DFT (PBEsol) run on MoPtNi (Imm2), +2% [001] uniaxial strain finished: mean atomic volume = 14 Å3/atom
mBJ run on Mg2Zn3O5 (R3m), at 4 GPa finished: hole effective mass (harmonic mean over directions) = 1.418 mₑ
DFT (PBEsol) run on LiNbS3 (Cc), under 16 GPa finished: ρ = 4.232 g/cm^3, average nearest-neighbor distance = 2.276 angstrom, shortest Nb–X distance (X any atom) = 2.269 angstrom
DFT-LDA run on NbWS4 (Cm) finished: computed band gap = 0.0 eV
PBE+rVV10L run on HfNbGe4 (F222), -1.5% biaxial strain in the (001) plane finished: DOS near EF (about ±0.2 eV) = 0.307 states/eV per atom
DFT (PBEsol) run on HfAg5 (F-43m), under 10 GPa finished: computed band gap = 0.0 eV
PET-OMAD-S (machine-learned potential) run on K2NiF4-type Sr2HfO4 (remark: without LO-TO splitting) finished: highest optical phonon frequency at Γ = 606 cm^-1
DFT (PBE) run on MgAl2CSi (P3m1), at 3 GPa finished: DOS near EF (about ±0.2 eV) = 0.182 states/eV per atom
DFT (PBEsol) run on CsSrCl3 (Cmcm), +0.75% biaxial strain in the (100) plane finished: longest Cl bond length in the first coordination shell = 2.891 angstrom, (100) out-of-plane strain = -0.466 %
GFN1-xTB (tight binding) run on PbSi4C3Ge2 (P3m1) finished: lowest q = 0 optical phonon frequency ν_opt (minus sign if imaginary) = 29.60 cm^-1
DFT (PBEsol) run on GeO2 (P6422) (remark: doubtful) finished: hole effective mass (harmonic mean over directions) = 3.425 mₑ
EAM (force field) run on PtPd5 (Pmmm) (remark: without LO-TO splitting) finished: highest optical phonon frequency at Γ = 212 cm^-1
SCAN run on Pb2HfTiO6 (I4mm) finished: computed lowest direct bandgap = 3.011 eV
PBE+U run on Zn2FeBiO6 (Cmc21) finished: net magnetic moment μ = 0.5 μ_B/atom
DFT (PBE) run on wurtzite ZnS (P63mc), +1.5% [1-100] uniaxial strain finished: static dielectric constant = 9 [lab value: unstrained ZnS (phase not stated): static permittivity 8.3 (300 K)]
DFT (PBEsol) run on AuSn2Sb2 (Aea2), +2% biaxial strain in the (001) plane (remark: doubtful) finished: DOS near EF (about ±0.2 eV) = 0.480 states/eV per atom, total energy per atom referenced to zero strain = 4.745 meV/atom
DFT-LDA run on ordered AlP0.75As0.25 (Amm2), (001) plane strained biaxially by -1% finished: hole effective mass (harmonic mean over directions) = 0.291 mₑ
DFT-LDA run on InTe (Pm-3m) (remark: doubtful) finished: DOS near EF (about ±0.2 eV) = 0.610 states/eV per atom, average Fermi velocity = 7.487 10⁵ m/s
DFT (PBE) run on TaNbMoP3 (R3) finished: ρ = 8.271 g/cm^3, average nearest-neighbor distance = 2.509 angstrom, unit-cell parameter a = 5.720 angstrom, c-axis length = 9.836 angstrom, average Nb-site bond length (6 nearest neighbors) = 2.519 angstrom
PET-OMAD-S (machine-learned potential) run on LaPt5 (P6/mmm), -0.8% [1-100] uniaxial strain finished: total energy per atom referenced to zero strain = 0.579 meV/atom, uniaxial normal stress (compression negative) = -1.337 GPa
DFT-LDA run on Au2Si (P63/mmc) finished: DOS near EF (about ±0.2 eV) = 0.265 states/eV per atom
WC run on MnP-type FeAs, (010) plane strained biaxially by +2.4% (remark: doubtful) finished: DOS near EF (about ±0.2 eV) = 0.269 states/eV per atom
PBEsol+SOC run on KLaSn2O6 (P4/mmm), +2% (110) biaxial strain, out-of-plane dimension fixed finished: CBM effective mass = 0.18 mₑ
GFN1-xTB (tight binding) run on IrNi3Si4 (Pm), +1.5% (010) biaxial strain, out-of-plane dimension fixed (remark: doubtful: it relaxed to a cell whose proportions differ from the given one's by over 8%) finished: total energy per atom referenced to zero strain = 5.184 meV/atom, mean in-plane stress (negative in compression) = 3.663 GPa
DFT (PBEsol) run on Ta2Te5 (I4/mmm) finished: lowest q = 0 optical phonon frequency ν_opt (minus sign if imaginary) = -27.10 cm^-1
DFT-LDA run on ordered Mg0.125Zn0.875O (Pm), +1.6% [010] uniaxial strain finished: hole effective mass (harmonic mean over directions) = 0.554 mₑ
AM05 run on FeCl2 (P42/mnm) (remark: not the ground state) finished: DOS near EF (about ±0.2 eV) = 1.163 states/eV per atom, spin polarization ratio near the Fermi energy = -100 %, highest spin moment of any atom = 3.563 μB [lab value: FeCl2 (hexagonal, R-3m): ordered moment 4.4 μB (for Fe, neutron diffraction)]
DFT (PBEsol) run on orthorhombic TiNiSi (Pnma), (010) plane strained biaxially by -1% finished: DOS near EF (about ±0.4 eV) = 0.539 states/eV per atom, total energy per atom referenced to zero strain = 2.664 meV/atom, mean in-plane stress (negative in compression) = -3.198 GPa
revPBE run on HfSnO4 (I41/a) finished: computed band gap = 2.6 eV
SevenNet-0 (machine-learned potential) run on IrCo2Pt (I-4m2) finished: mean atomic volume = 13 Å3/atom
DFT (PBEsol) run on GaAlPSb (Pmm2) finished: transverse elastic wave velocity in the polycrystal = 2.956 km/s, Debye temperature from elastic constants = 337.9 K
DFT (PBE) run on CdPbBi2 (P-4m2) finished: lowest q = 0 optical phonon frequency ν_opt (minus sign if imaginary) = 21.66 cm^-1